HLE16 run on Pb6S5Te in C2/m, No. 12 (remark: doubtful) finished: electron effective mass = 0.26 electron masses
DFT-LDA run on ordered AlP0.75As0.125Sb0.125 in Amm2, No. 38, neutral interstitial hydrogen (H_{i}), 32-atom supercell, elemental reference states (remark: doubtful: it includes the strain energy of another functional's geometry) finished: formation energy = 1.56 eV
r2SCAN+SOC run on Y4Sb3S in Cmmm, No. 65, neutral yttrium interstitial (Y_{i}), 32-atom supercell, elemental reference states (remark: doubtful: it includes the strain energy of another functional's geometry) finished: formation energy = 3.48 eV
SG4 run on TaW in P-1, No. 2 finished: density of states within about 0.4 eV of the Fermi level = 0.715 states/eV per atom